{"formula": "aqueous-phase H2O2 oxidation of the Si-Si bond in a Si(SiH3)(SnH3)(OH)-SiH3 cluster representing SiGeSn", "case": "with 3 extra water molecules treated explicitly, 1 mol L⁻¹ etchant, oxidation via a multistep mechanism", "xc": "ωB97M-V/SMD//B3LYP-D4", "remark": "this method missed its lab check", "gas-phase electronic part of the Gibbs energy barrier at 25 °C [kJ/mol]": 1.7, "continuum solvation part of the Gibbs energy barrier at 25 °C [kJ/mol]": 49.2, "zero-point part of the Gibbs energy barrier at 25 °C [kJ/mol]": 3.6, "thermal enthalpy part of the Gibbs energy barrier at 25 °C [kJ/mol]": -3.9, "entropic (-TΔS) part of the Gibbs energy barrier at 25 °C [kJ/mol]": 62.3}
{"formula": "aqueous cleavage of the Si-O bond of Si-OH at a corner of the cage Si4O6, whose other corners bear H (a cluster model of SiO2) by HF", "case": "3 additional explicit water molecules, 1 M etchant, associative mechanism", "xc": "ωB97M-V/SMD//B3LYP-D4", "remark": "this method missed its lab check", "gas-phase electronic part of the Gibbs energy barrier at 25 °C [kJ/mol]": -12.0, "continuum solvation part of the Gibbs energy barrier at 25 °C [kJ/mol]": -1.2, "zero-point part of the Gibbs energy barrier at 25 °C [kJ/mol]": 5.2, "thermal enthalpy part of the Gibbs energy barrier at 25 °C [kJ/mol]": -0.2, "entropic (-TΔS) part of the Gibbs energy barrier at 25 °C [kJ/mol]": 53.0}
{"formula": "aqueous oxidation of the Ge-Ge bond of GeH3-GeH3 (a cluster model of germanium) by H2O2 with NH3", "case": "3 additional explicit water molecules, 1 M preassociated etchant, single-step oxidation", "xc": "ωB97M-V/SMD//B3LYP-D4", "remark": "this method missed its lab check; ωB97M-V's barriers for Ge and SiGe are far above those from measured etch rates", "gas-phase electronic part of the Gibbs energy barrier at 25 °C [kJ/mol]": 88.6, "continuum solvation part of the Gibbs energy barrier at 25 °C [kJ/mol]": 3.5, "zero-point part of the Gibbs energy barrier at 25 °C [kJ/mol]": 4.1, "thermal enthalpy part of the Gibbs energy barrier at 25 °C [kJ/mol]": 0.5, "entropic (-TΔS) part of the Gibbs energy barrier at 25 °C [kJ/mol]": 50.3}
{"formula": "aqueous cleavage of the Si-O bond of Si(OH)2-O in the ring Si(OH)2O(SiH2O)3 (a cluster model of SiO2) by HO2⁻ (keeping its O-O bond)", "case": "3 additional explicit water molecules, 1 M etchant, associative mechanism", "xc": "ωB97M-V/SMD//B3LYP-D4", "remark": "this method missed its lab check", "gas-phase electronic part of the Gibbs energy barrier at 25 °C [kJ/mol]": 44.1, "continuum solvation part of the Gibbs energy barrier at 25 °C [kJ/mol]": 6.0, "zero-point part of the Gibbs energy barrier at 25 °C [kJ/mol]": 0.7, "thermal enthalpy part of the Gibbs energy barrier at 25 °C [kJ/mol]": -4.6, "entropic (-TΔS) part of the Gibbs energy barrier at 25 °C [kJ/mol]": 11.5}
{"formula": "water attack on cluster-modeled AlN (Al(OH)F(H2O)-NHAl(OH)2(H2O)) with Al-N bond rupture in aqueous solution", "case": "extra explicit H2O: 3, medium: pure water, reaction: hydrolysis", "xc": "ωB97M-V/SMD//B3LYP-D4", "remark": "this method missed its lab check; the metal has fewer neighbors than in many solids, so may react far more easily than its film; the metal may hold too few waters; ωB97M-V's barriers on metals are below measured ones; forms with a further bridge, which can be much lower, were left out", "gas-phase electronic part of the Gibbs energy barrier at 25 °C [kJ/mol]": 68.8, "continuum solvation part of the Gibbs energy barrier at 25 °C [kJ/mol]": -8.3, "zero-point part of the Gibbs energy barrier at 25 °C [kJ/mol]": -9.4, "thermal enthalpy part of the Gibbs energy barrier at 25 °C [kJ/mol]": -2.5, "entropic (-TΔS) part of the Gibbs energy barrier at 25 °C [kJ/mol]": 4.8}
{"formula": "Si–O scission (cluster: Si(CH3)(OH)2-OSiH3, model for: low-k OSG, etchant: aq. OH⁻)", "case": "4 additional explicit water molecules, 1 M etchant, associative mechanism", "xc": "ωB97M-V/SMD//B3LYP-D4", "remark": "this method missed its lab check", "gas-phase electronic part of the Gibbs energy barrier at 25 °C [kJ/mol]": 42.5, "continuum solvation part of the Gibbs energy barrier at 25 °C [kJ/mol]": 11.4, "zero-point part of the Gibbs energy barrier at 25 °C [kJ/mol]": 2.2, "thermal enthalpy part of the Gibbs energy barrier at 25 °C [kJ/mol]": -4.8, "entropic (-TΔS) part of the Gibbs energy barrier at 25 °C [kJ/mol]": 11.6}
{"formula": "H3PO4-mediated Si–O bond hydrolysis in Si(OSiH3)2(OH)–OH (SiO2 cluster model) in water", "case": "3 additional explicit water molecules, 1 M etchant, associative mechanism", "xc": "ωB97M-V/SMD//B3LYP-D4", "remark": "this method missed its lab check", "gas-phase electronic part of the Gibbs energy barrier at 25 °C [kJ/mol]": -16.8, "continuum solvation part of the Gibbs energy barrier at 25 °C [kJ/mol]": 35.5, "zero-point part of the Gibbs energy barrier at 25 °C [kJ/mol]": 1.3, "thermal enthalpy part of the Gibbs energy barrier at 25 °C [kJ/mol]": -2.0, "entropic (-TΔS) part of the Gibbs energy barrier at 25 °C [kJ/mol]": 62.6}
{"formula": "reaction of aqueous H2PO4⁻ with the arsenic-doped oxide model cluster Si(OH)3-OAs(OH)2 that breaks the Si–O bond", "case": "3 additional explicit water molecules, 1 M etchant, associative mechanism", "xc": "ωB97M-V/SMD//B3LYP-D4", "remark": "this method missed its lab check", "gas-phase electronic part of the Gibbs energy barrier at 25 °C [kJ/mol]": -111.2, "continuum solvation part of the Gibbs energy barrier at 25 °C [kJ/mol]": 108.7, "zero-point part of the Gibbs energy barrier at 25 °C [kJ/mol]": 1.8, "thermal enthalpy part of the Gibbs energy barrier at 25 °C [kJ/mol]": -2.2, "entropic (-TΔS) part of the Gibbs energy barrier at 25 °C [kJ/mol]": 59.6}
{"formula": "the aqueous oxidation of the Si-H bond of Si(OSiH3)2(SiH3)-H (a cluster model of silicon's native oxide) by ClO⁻", "case": "3 further explicit waters, etchant at 1 mol/L, multistep oxidation", "xc": "ωB97M-V/SMD//B3LYP-D4", "remark": "this method missed its lab check; only the oxidant's O transfer was searched, and its Cl transfer may be much faster", "gas-phase electronic part of the Gibbs energy barrier at 25 °C [kJ/mol]": -61.8, "continuum solvation part of the Gibbs energy barrier at 25 °C [kJ/mol]": 51.3, "zero-point part of the Gibbs energy barrier at 25 °C [kJ/mol]": 11.1, "thermal enthalpy part of the Gibbs energy barrier at 25 °C [kJ/mol]": -4.8, "entropic (-TΔS) part of the Gibbs energy barrier at 25 °C [kJ/mol]": 71.3}
{"formula": "the aqueous cleavage of the Si-Cl bond of Si(SiH3)3-Cl (a cluster model of silicon after a halogen's etch) by acid hydrolysis with H3O⁺", "case": "4 further explicit waters, etchant at 1 mol/L, associative path", "xc": "ωB97M-V/SMD//B3LYP-D4", "remark": "this method missed its lab check; probably too high, as the hydronium must stay beside the bond", "gas-phase electronic part of the Gibbs energy barrier at 25 °C [kJ/mol]": 98.0, "continuum solvation part of the Gibbs energy barrier at 25 °C [kJ/mol]": -107.8, "zero-point part of the Gibbs energy barrier at 25 °C [kJ/mol]": 1.6, "thermal enthalpy part of the Gibbs energy barrier at 25 °C [kJ/mol]": -4.2, "entropic (-TΔS) part of the Gibbs energy barrier at 25 °C [kJ/mol]": 63.3}
{"formula": "scission of the Ge-H bond of GeH3-H by HF with H3O⁺ in water", "case": "3 extra explicit H2O, [preassociated etchant] = 1 M, direct route, no adduct", "xc": "ωB97M-V/SMD//B3LYP-D4", "remark": "this method missed its lab check; ωB97M-V's barriers for Ge and SiGe are far above those from measured etch rates", "gas-phase electronic part of the Gibbs energy barrier at 25 °C [kJ/mol]": 92.9, "continuum solvation part of the Gibbs energy barrier at 25 °C [kJ/mol]": -1.6, "zero-point part of the Gibbs energy barrier at 25 °C [kJ/mol]": 2.1, "thermal enthalpy part of the Gibbs energy barrier at 25 °C [kJ/mol]": 1.1, "entropic (-TΔS) part of the Gibbs energy barrier at 25 °C [kJ/mol]": 39.3}
{"formula": "aqueous H2O2/F⁻ oxidation of the Si-Ge bond in a SiH2(OH)-GeH3 cluster representing SiGe", "case": "nonconcerted oxidation, 3 additional explicit H₂O, 1 M preformed etchant complex", "xc": "ωB97M-V/SMD//B3LYP-D4", "remark": "this method missed its lab check; ωB97M-V's barriers for Ge and SiGe are far above those from measured etch rates", "gas-phase electronic part of the Gibbs energy barrier at 25 °C [kJ/mol]": -67.9, "continuum solvation part of the Gibbs energy barrier at 25 °C [kJ/mol]": 91.6, "zero-point part of the Gibbs energy barrier at 25 °C [kJ/mol]": -4.4, "thermal enthalpy part of the Gibbs energy barrier at 25 °C [kJ/mol]": 1.0, "entropic (-TΔS) part of the Gibbs energy barrier at 25 °C [kJ/mol]": 47.9}
{"formula": "HO2⁻ cleavage of the Si–N bond in Si(NHSiH3)3–NH2 (Si3N4 cluster model) in aqueous solution, without O–O bond scission", "case": "3 additional explicit water molecules, 1 M etchant, associative mechanism", "xc": "ωB97M-V/SMD//B3LYP-D4", "remark": "this method missed its lab check; ωB97M-V's Si-N barriers are far below those from measured etch rates", "gas-phase electronic part of the Gibbs energy barrier at 25 °C [kJ/mol]": -103.3, "zero-point part of the Gibbs energy barrier at 25 °C [kJ/mol]": 9.7, "thermal enthalpy part of the Gibbs energy barrier at 25 °C [kJ/mol]": -5.7, "entropic (-TΔS) part of the Gibbs energy barrier at 25 °C [kJ/mol]": 67.6}
{"formula": "water-induced rupture of the Si–Si bond in the model SiGe cluster SiF3-Si(SiH3)2GeH3 in aqueous medium", "case": "pure water, 3 explicit water molecules added, via the associative pathway", "xc": "ωB97M-V/SMD//B3LYP-D4", "remark": "this method missed its lab check", "gas-phase electronic part of the Gibbs energy barrier at 25 °C [kJ/mol]": 89.7, "continuum solvation part of the Gibbs energy barrier at 25 °C [kJ/mol]": -65.9, "zero-point part of the Gibbs energy barrier at 25 °C [kJ/mol]": 3.4, "thermal enthalpy part of the Gibbs energy barrier at 25 °C [kJ/mol]": -1.2, "entropic (-TΔS) part of the Gibbs energy barrier at 25 °C [kJ/mol]": 46.4}
{"formula": "Si–O bond-breaking reaction of SiF3-OSiH3 (SiO2 cluster model) in water with NH2OH as the O-nucleophile", "case": "3 additional explicit water molecules, 1 M etchant, associative mechanism", "xc": "ωB97M-V/SMD//B3LYP-D4", "remark": "this method missed its lab check", "gas-phase electronic part of the Gibbs energy barrier at 25 °C [kJ/mol]": 63.6, "continuum solvation part of the Gibbs energy barrier at 25 °C [kJ/mol]": -41.5, "zero-point part of the Gibbs energy barrier at 25 °C [kJ/mol]": 3.2, "thermal enthalpy part of the Gibbs energy barrier at 25 °C [kJ/mol]": -8.3, "entropic (-TΔS) part of the Gibbs energy barrier at 25 °C [kJ/mol]": 20.0}
{"formula": "H3PO4-assisted hydrolysis of the B-O bond in B(OH)F-OSi(OH)3 (a borosilicate glass cluster model) in aqueous solution", "case": "3 additional explicit water molecules, 1 M etchant, associative mechanism", "xc": "ωB97M-V/SMD//B3LYP-D4", "remark": "this method missed its lab check; rough, as its top isn't a saddle", "gas-phase electronic part of the Gibbs energy barrier at 25 °C [kJ/mol]": 54.8, "continuum solvation part of the Gibbs energy barrier at 25 °C [kJ/mol]": -6.8, "zero-point part of the Gibbs energy barrier at 25 °C [kJ/mol]": -2.1, "thermal enthalpy part of the Gibbs energy barrier at 25 °C [kJ/mol]": -1.5, "entropic (-TΔS) part of the Gibbs energy barrier at 25 °C [kJ/mol]": 2.5}
{"formula": "aqueous-phase Ge–N bond scission by F⁻ in the model cluster GeF3-NH2 for the oxidised surface of germanium nitride", "case": "3 additional explicit water molecules, 1 M etchant, associative mechanism", "xc": "ωB97M-V/SMD//B3LYP-D4", "remark": "this method missed its lab check", "gas-phase electronic part of the Gibbs energy barrier at 25 °C [kJ/mol]": 42.9, "continuum solvation part of the Gibbs energy barrier at 25 °C [kJ/mol]": 38.7, "zero-point part of the Gibbs energy barrier at 25 °C [kJ/mol]": -7.3, "thermal enthalpy part of the Gibbs energy barrier at 25 °C [kJ/mol]": 0.9, "entropic (-TΔS) part of the Gibbs energy barrier at 25 °C [kJ/mol]": -3.0}
{"formula": "splitting of In(OH)2(H2O)-OIn(OH)2(H2O) (model cluster for In2O3) at its In–O bond by the HF2⁻ anion together with the NH4⁺ cation in aqueous medium", "case": "3 extra explicit H2O, [preassociated etchant] = 1 M, via initial coordination of the entering group to the metal", "xc": "ωB97M-V/SMD//B3LYP-D4", "remark": "this method missed its lab check; the metal has fewer neighbors than in many solids, so may react far more easily than its film; the metal may hold too few waters; ωB97M-V's barriers on metals are below measured ones; forms with a further bridge, which can be much lower, were left out", "gas-phase electronic part of the Gibbs energy barrier at 25 °C [kJ/mol]": 56.7, "continuum solvation part of the Gibbs energy barrier at 25 °C [kJ/mol]": 6.2, "zero-point part of the Gibbs energy barrier at 25 °C [kJ/mol]": -1.2, "thermal enthalpy part of the Gibbs energy barrier at 25 °C [kJ/mol]": -2.4, "entropic (-TΔS) part of the Gibbs energy barrier at 25 °C [kJ/mol]": 3.4}
{"formula": "the aqueous cleavage of the In-O bond of In(OH)2(H2O)-OSn(OH)3 (a cluster model of an oxide of In, Ga, Zn or Sn, such as IGZO or ITO) by HF", "case": "3 further explicit waters, etchant at 1 mol/L, a path on which the metal first binds the new group", "xc": "ωB97M-V/SMD//B3LYP-D4", "remark": "this method missed its lab check; the metal has fewer neighbors than in many solids, so may react far more easily than its film; the metal may hold too few waters; ωB97M-V's barriers on metals are below measured ones; forms with a further bridge, which can be much lower, were left out", "gas-phase electronic part of the Gibbs energy barrier at 25 °C [kJ/mol]": -16.5, "continuum solvation part of the Gibbs energy barrier at 25 °C [kJ/mol]": 60.2, "zero-point part of the Gibbs energy barrier at 25 °C [kJ/mol]": 0.2, "thermal enthalpy part of the Gibbs energy barrier at 25 °C [kJ/mol]": -3.8, "entropic (-TΔS) part of the Gibbs energy barrier at 25 °C [kJ/mol]": 7.2}
{"formula": "cleavage of the Si–O bond by H3PO4 in water for the Si(OH)F2-OSiH3 cluster model of SiO2", "case": "associative path, 1 extra explicit water, 1 M etchant", "xc": "ωB97M-V/SMD//B3LYP-D4", "remark": "this method missed its lab check", "gas-phase electronic part of the Gibbs energy barrier at 25 °C [kJ/mol]": 23.4, "continuum solvation part of the Gibbs energy barrier at 25 °C [kJ/mol]": -35.9, "zero-point part of the Gibbs energy barrier at 25 °C [kJ/mol]": 10.2, "thermal enthalpy part of the Gibbs energy barrier at 25 °C [kJ/mol]": -2.0, "entropic (-TΔS) part of the Gibbs energy barrier at 25 °C [kJ/mol]": 57.1}
{"formula": "cleavage of the Si–O bond by H3PO4 in water for the Si(OSiH3)(OH)2-OSiH3 cluster model of SiO2", "case": "associative path, 1 extra explicit water, 1 M etchant", "xc": "ωB97M-V/SMD//B3LYP-D4", "remark": "this method missed its lab check", "gas-phase electronic part of the Gibbs energy barrier at 25 °C [kJ/mol]": -35.2, "continuum solvation part of the Gibbs energy barrier at 25 °C [kJ/mol]": 44.8, "zero-point part of the Gibbs energy barrier at 25 °C [kJ/mol]": 7.5, "thermal enthalpy part of the Gibbs energy barrier at 25 °C [kJ/mol]": -7.5, "entropic (-TΔS) part of the Gibbs energy barrier at 25 °C [kJ/mol]": 72.5}